First-principles data

[r2SCAN] orthorhombic In4GaTe5 in Immm (remark: doubtful): density of states within about 0.2 eV of the Fermi level = 0.443 states/eV per atom
[r2SCAN] monoclinic Ag2Al in P21/m, (010) face, 8.9 Å thick film: density of states within about 0.2 eV of the Fermi level = 0.292 states/eV per atom
[HSE06] tetragonal MgLaCuGa2 in I-4m2: density of states within about 0.2 eV of the Fermi level = 0.361 states/eV per atom
[HSE06] orthorhombic Au2InSn in Pmmn, (100) face, 4.2 Å thick film: density of states within about 0.2 eV of the Fermi level = 0.399 states/eV per atom
[r2SCAN] tetragonal Ru3PtGeSi3 in P4mm: density of states within about 0.2 eV of the Fermi level = 0.369 states/eV per atom
[PBEsol] tetragonal FeAu4 in I4/mmm, (101) face, 8.4 Å thick film: density of states within about 0.2 eV of the Fermi level = 0.632 states/eV per atom, spin polarisation near the Fermi level = -43.46 %, largest spin moment on one atom = 3.068 μB
[HSE06] tetragonal MgSc2Fe in P4/mmm, (110) face, 4.4 Å thick film: density of states within about 0.2 eV of the Fermi level = 0.648 states/eV per atom, spin polarisation near the Fermi level = -16.34 %, largest spin moment on one atom = 2.838 μB
[LDA] MoNi2Cu in P4/mmm, (110) surface, 7.3 Å film (remark: doubtful): density of states within about 0.2 eV of the Fermi level = 0.889 states/eV per atom
[HISS] Ir2In3 in P-3m1, (0001) surface, 11.0 Å film: density of states within about 0.2 eV of the Fermi level = 0.439 states/eV per atom
[PBEsol] hexagonal CaIrSn in P-62m: density of states within about 0.2 eV of the Fermi level = 0.503 states/eV per atom
[r2SCAN] Mn2ZnC in P63/mmc: density of states within about 0.2 eV of the Fermi level = 0.420 states/eV per atom, spin polarisation near the Fermi level = -36.60 %, largest spin moment on one atom = 2.562 μB
[WC] LaAgAsF, (100) film, about 8 Å thick, orientation given in the ordered crystal's axes, with chlorine in place of the outermost fluorine: density of states within about 0.2 eV of the Fermi level = 0.260 states/eV per atom
[HSE06] rhombohedral Ba2Pt6GaAs in R-3m: density of states within about 0.2 eV of the Fermi level = 0.336 states/eV per atom
[TM] PdTeI2 in P21/m (remark: doubtful: this method may have relaxed the cell to another structure than the given one): density of states within about 0.2 eV of the Fermi level = 0.088 states/eV per atom
[PBEsol] hexagonal Ti2Al in P63/mmc, (10-10) face, 3.9 Å thick film: density of states within about 0.2 eV of the Fermi level = 2.213 states/eV per atom
[optB88-vdW] La3RhNi2Sn3, (10-10) film, about 13 Å thick, orientation given in the ordered crystal's axes, with yttrium in place of the outermost lanthanum: density of states within about 0.2 eV of the Fermi level = 0.582 states/eV per atom
[PBEsol] orthorhombic Ti3MoCo2Si3 in Amm2, (010) face, 16.1 Å thick film: density of states within about 0.2 eV of the Fermi level = 0.733 states/eV per atom
[HSE06] IrPtNi2Al4 in I4mm, (100) surface, 8.1 Å film: density of states within about 0.2 eV of the Fermi level = 0.299 states/eV per atom
[r2SCAN] Ba2ZnIn, (110) film, t ≈ 14 Å, outermost Ba atoms replaced with Sr: density of states within about 0.2 eV of the Fermi level = 0.845 states/eV per atom
[r2SCAN] monoclinic Ca2Ag3In2 in C2/m, (001) face, 6.5 Å thick film (remark: doubtful): density of states within about 0.2 eV of the Fermi level = 0.390 states/eV per atom
[r2SCAN] PdCu2Sn2 in P-6m2, (11-20) surface, 6.6 Å film: density of states within about 0.2 eV of the Fermi level = 0.441 states/eV per atom
[r²SCAN+SOC] hexagonal Rh3Sn in P63/mmc, (10-10) face, 9.6 Å thick film: density of states within about 0.2 eV of the Fermi level = 0.816 states/eV per atom
[HSE06] tetragonal Au3AgIn5 in I-4m2, (100) face, 6.9 Å thick film (remark: doubtful): density of states within about 0.2 eV of the Fermi level = 0.307 states/eV per atom
[PBEsol] Mg5Rh6Sn in Cmmm, (010) surface, 6.6 Å film (remark: doubtful): density of states within about 0.2 eV of the Fermi level = 0.761 states/eV per atom
[BEEF-vdW] tetragonal Au2CuIn in I4/mmm: density of states within about 0.2 eV of the Fermi level = 0.277 states/eV per atom, mean Fermi velocity = 13.41 10⁵ m/s
[PBEsol] hexagonal Hf3Au2CuAl3 in P-62m, (10-10) face, 5.8 Å thick film: density of states within about 0.2 eV of the Fermi level = 0.888 states/eV per atom
[PBEsol] WHg2TlF6 in Immm, (010) surface, 7.8 Å film: density of states within about 0.2 eV of the Fermi level = 1.534 states/eV per atom
[r2SCAN] Sc5SiS5 in C2/m, (100) surface, 5.5 Å film: density of states within about 0.2 eV of the Fermi level = 0.263 states/eV per atom
[MS1] tetragonal Hf4IrAu in P4/mmm: density of states within about 0.2 eV of the Fermi level = 0.514 states/eV per atom
[LDA] hexagonal Ca6NiSb2 in P-62m, (10-10) face, 21.4 Å thick film: density of states within about 0.2 eV of the Fermi level = 0.631 states/eV per atom
[SOGGA] tetragonal LaAuCuGa2 in P4/nmm: density of states within about 0.2 eV of the Fermi level = 0.593 states/eV per atom
[r2SCAN] Pt2Sn5, (10-11) film, t ≈ 8 Å, outermost Sn atoms replaced with Ge (remark: doubtful): density of states within about 0.2 eV of the Fermi level = 0.447 states/eV per atom